Calculated properties

Within binary-encounter-Bethe (BEB) theory on G0W0 levels//ωB97X-D3(BJ), gaseous Nb(SiH3)Cl4 (name: tetrachloro(silyl)niobium) (remark: not checked against measurements) is found to have a peak total electron-impact ionisation cross-section of 22.9 Å² and an electron energy at the ionization cross section maximum of 66 eV.
Scandium on the silicon sublattice at the Si core of a basal 90° Shockley partial in SiC in #186 (4H polytype, Burgers vector 1/3⟨1-100⟩, line along ⟨11-20⟩, glide plane (0001), core structure: glide set, with the single-period reconstruction, one defect per 12.3 Å of line) was studied in HSE06 on r2SCAN geometries (remark: the same calculation in r2SCAN missed its lab check in Si; the clean core has a lower form, which was corrected for), where its dislocation binding energy for a Fermi level 0.76 eV above the valence band maximum, positive if attractive equals 2.78 eV and its dislocation binding energy for a Fermi level 2.61 eV above the valence band maximum, positive if attractive equals 1.28 eV.
Within ωB97M-V/C-PCM//B3LYP-D4 with no outer waters and a literature proton hydration energy, the aqueous equilibrium [WO2(C3H3O4)2(H2O)] ⇌ [WO2(C3H3O4)2(OH)]⁻ + H⁺ (ligand, in any protonation state: malonate) (remark: the same calculation in ωB97M-V/SMD missed its lab check) is found to have an ionisation constant pKa at 25 °C of -10.5.
Within HISS, an O vacancy with added 2 H near the interface of monoclinic HfO2(001) on amorphous SiO2 (5.9 Å into the monoclinic HfO2 from interface 1) (remark: one site in one model; an unsure charge correction; its depth differs with its charge; not checked against measurements) is found to have a binding energy (positive if bound) relative to 2 free H atoms (Fermi level at the CBM of monoclinic HfO2) of 6.46 eV.
A C atom (bonded to 2 H and C, and to 2 Ru of the surface) of intact adsorbed C2H2 on 1 ML H(fcc)/Ru(0001) (at a coverage of 0.99/nm²) was studied in r2SCAN+rVV10 (remark: at best metastable, as a reacted form is lower; a bond of the surface opens), where its minimum bond distance r_min(C–H) equals 1.09 angstrom, its max. C-H bond distance equals 1.11 angstrom, its bonded C–C distance equals 1.39 angstrom, its minimum C–Ru bond distance to the substrate equals 2.27 angstrom, its C-Ru bond length to surface (max) equals 2.57 angstrom and its height above the topmost non-hydrogen atom of the adsorbate-free surface equals 2.1 angstrom.
RuF5 + HCl → RuClF4 + HF (gas-phase protonolysis) was studied in PBE0-D3(BJ)//ωB97X-D3(BJ) (remark: the same calculation in ωB97M-V missed its lab check on activation energies), where its enthalpy change from separated reactants to the quartet-path TS at 298 K equals -59.9 kJ/mol.
Within PBEsol, a two-dimensional TiOF2 monolayer with the NbOI2-type lattice (optimized from a polar starting geometry) (remark: not checked against measurements; the polar form is unstable; another form is lower than the polar one) is found to have a valence band edge E_v relative to the vacuum above the top surface of -8.051 eV and an energy of the conduction band bottom with the top-side vacuum level set to zero of -5.111 eV.
Within PBEsol ΔSCF on HSE06 geometries, a Si atom (bonded to 4 N at 1.70 to 1.78 Å; 3.4 Å from the defect's centre; 3.2 Å into the amorphous Si3N4 from the interface at the N face (000-1) of Al0.25Ga0.75N) at an N vacancy (charge +1; 4.0 Å into the amorphous Si3N4 from the interface at the N face (000-1) of Al0.25Ga0.75N) in a stack of Si3N4 on the polar planes of Al0.25Ga0.75N (remark: atoms' shifts narrowly missed their lab check; one small model of the interface; the frozen core made Si's shifts 12% too large in test molecules) is found to have a Si 2p CLS vs. mean BE inside defect-free a-Si3N4 of 0.35 eV, a Si 2p binding energy shift due to initial-state effects, relative to the line averaged over the interior of the amorphous Si3N4 before the defect is introduced of 0.47 eV and a Si 2p final-state shift, referenced to the mean peak position in the interior of the pristine amorphous Si3N4 of -0.12 eV.
InSb (F-43m) with Se on 6.25% of the Sb sites (9.0×10²⁰ cm⁻³) (periodic array of neutral dopants, at the undoped r2SCAN+rVV10 lattice, no spin-orbit coupling) was studied in r2SCAN (remark: not checked against measurements), where its Fermi energy measured from the bottom of the conduction band for rigid filling of the undoped host bands with as many electrons equals 1.082 eV and its DOS at the Fermi level in the rigid-band approximation (undoped host, same electron density) equals 4.1e+21 per eV per cm³.
Sb diffusing by the vacancy mechanism in Ni2Al3 in #164 (replacing aluminum, with an aluminum-site vacancy as its partner) was studied in PBEsol on r2SCAN geometries (remark: not checked against measurements; an upper bound; activation energies built on it missed their lab check), where its activation energy for migration within the (001) plane equals 1.35 eV, its upper bound on the barrier to 3D long-range migration, E_m equals 1.92 eV and its maximum saddle-point energy of the dopant-moving jumps, with the lowest dopant–vacancy pair as zero equals 1.14 eV.
BAs in #216 (sheared along [1-10] on (110), cell otherwise free to relax) was studied in PBEsol, where its Cauchy shear stress at 42% shear strain equals 21.9 GPa and its Cauchy shear stress at 45.5% shear strain equals 21.4 GPa.
the reaction Al(CH3)2Cl* → Al(CH3)Cl* + CH3* on Al/Ni-terminated NiAl(110) precovered with 2.4 dmap per nm² (1.64 nm² cell, dmap: 1-dimethylamino-2-propoxide) was studied in rev-vdW-DF2 (remark: this method missed its lab check on clean surfaces' barriers; the layer has a lower arrangement that the search missed; the barrier may be too high, as the path starts above the reactants' lowest state; the layer rearranges into a higher form than its reference, and a lower one may exist; the clean surface's cell may differ in width), where its E_TS(covered) − E_TS(clean), both relative to the gas phase equals 0.57 eV.